a freestanding HfO2 membrane with (111) faces and 6 cation layers, derived from the monoclinic P21/c polymorph (clean surfaces, 2 Gd substituting for Hf and 1 O vacancy per 49 Å² cell, dopants in the subsurface (second) cation layer) was studied in one-shot HSE06 on r²SCAN+rVV10 orbitals and geometries (remark: not checked against measurements), where its solution energy (taking up bixbyite Gd2O3 and giving off monoclinic HfO2) equals 0.083 eV per Gd.
K substituting for Ti in amorphous TiB2 (mean across local environments, one per site) was studied in RPBE on r²SCAN geometries (remark: not checked against measurements; a learned potential made the glass; some hops differ from the host atom's; sites were chosen for an easy hop of the host's atom), where its binding energy to a neighbouring Ti vacancy (positive if they attract) equals 0.63 eV and its activation energy of the vacancy hop relative to Ti's own (barrier difference less binding) equals -1.65 eV.
Within transition-state theory with Eckart tunneling on PBE0-D3(BJ)//ωB97X-D3(BJ), the gas-phase ligand exchange SnCl2 + Si(CH3)3(N(CH3)2) → Sn(N(CH3)2)Cl + SiCl(CH3)3 (remark: not checked against measurements) is found to have a log10 of the rate constant in cm³ molecule⁻¹ s⁻¹ (100 °C, high-pressure limit) of -24.5, a log10 of the rate constant in cm³ molecule⁻¹ s⁻¹ (200 °C, high-pressure limit) of -22.9, a log10 of the rate constant in cm³ molecule⁻¹ s⁻¹ (300 °C, high-pressure limit) of -21.8 and a log10 of the rate constant in cm³ molecule⁻¹ s⁻¹ (400 °C, high-pressure limit) of -20.9.
Within r²SCAN, a Ga atom (bonded to 4 O; 3.35 Å from the defect) at interstitial H (charge -1; as a hydroxyl; nearest metals Zn at 2.3 Å, Ga at 2.4 Å, Ga at 2.5 Å, Zn at 2.6 Å and Ga at 3.3 Å) in a-Ga-Zn-O (cation ratio Ga:Zn = 2:1) (remark: not checked against measurements; a learned potential made the glass; it may ionize in a larger cell; metals trap two of the electrons; without the cell's charged background, about 0.2 eV higher per unit of positive charge; with the core hole its sign may differ) is found to have an initial-state Ga 1s binding-energy shift (relative to its element's mean in the defect-free film) of -0.05 eV and an initial-state Ga 1s binding-energy shift (relative to the same atom without the defect) of -0.27 eV.
Platinum at a substitutional site in C (Fd-3m, No. 227) (total magnetization (μB): 3 for q = -1, 2 for q = -2) was studied in HISS + one-dimensional multiphonon theory with HSE06 coupling (remark: from an extrapolated curve; such values missed their lab check badly, and real capture can be far faster), where its direct multiphonon capture cross-section at 300 K (electron capture at charge -1) equals 1.5e-18 cm².
Rhodium diffusion via vacancies in TaSi2 (P6222, No. 180) (occupying the Si lattice site, associated with a missing Si atom) was studied in r²SCAN, where its Bader charge of Rh (at the transition state) equals -1.04 e, its magnetic moment of Rh (at the transition state) equals 0 μB, its relaxation volume (at the transition state) equals 5.4 Å³, its shortest Rh-Si distance (at the transition state) equals 2.38 Å and its shortest Rh-Ta distance (at the transition state) equals 2.66 Å.
Within G0W0@ωB97X-D3(BJ)//ωB97X-D3(BJ), gaseous VMe3 (name: trimethylvanadium) (remark: not checked against measurements) is found to have a binding energy of occupied level 7 (counted from the highest, with levels of like energy grouped) of 13.6 eV, a binding energy of occupied level 8 (counted from the highest, with levels of like energy grouped) of 13.6 eV and a binding energy of occupied level 9 (counted from the highest, with levels of like energy grouped) of 21.3 eV.
The fluorine-sulfur pair (F_i–S_C) in 4H-SiC (4H polytype, charge 0, spin 1/2, on the hexagonal site of C, about Cs symmetry, nucleus: Si with 4 C at 1.87 to 1.89 Å, 3.12 Å from the atom with the most spin, mean of 2 alike) was studied in PBEsol on HSE06 geometries (remark: probably depends on the cell's size; a mean over unlike nuclei or directions), where its net spin on the atom (in its Voronoi cell) equals 0.016 electrons.
Within DD-RSH-CAM, hafnium at the magnesium position in Mg3CdTe4 (P-43m, No. 215) (chemically ordered alloy) is found to have a highest stable charge of 2 e and a lowest stable charge of -1 e.
Within HSE06, Cl-doped amorphous In-Ga-O (one Cl_O, In:Ga = 2:1) (remark: a learned potential made the glass; not checked against measurements; only 4 of 8 sites gave a value; the sites that gave a value needn't be typical; some of the neutral vacancies are shallow in r2SCAN, and may ionise in a larger cell) is found to have a standard deviation over sites of the Fermi level, counted upwards from the conduction band minimum, at which the ion takes two electrons and parts into a neutral O vacancy and a distant ion (charge +1) of 0.33 eV.
Re migration by the interstitial mechanism in Ti2AlC (P63/mmc) was studied in r²SCAN, where its Bader charge of Re (at the transition state) equals -3.58 e, its magnetic moment of Re (at the transition state) equals 0 μB, its relaxation volume (at the transition state) equals 13.3 Å³, its shortest Re-Al distance (at the transition state) equals 2.38 Å and its shortest Re-Ti distance (at the transition state) equals 2.54 Å.
Within LDA, polar orthorhombic (Pca21) HfO2 with Ca on 6.25% of the cation sites and Nb on 12.5% of the cation sites (fully relaxed at zero stress, one Hf26Nb4Ca2O64 special quasirandom structure, uniform switching path that exchanges the polar and spacer layers) (remark: not checked against measurements; the band's highest image may be no saddle; another path to the same state is lower) is found to have a switching barrier of 110.1 meV per formula unit.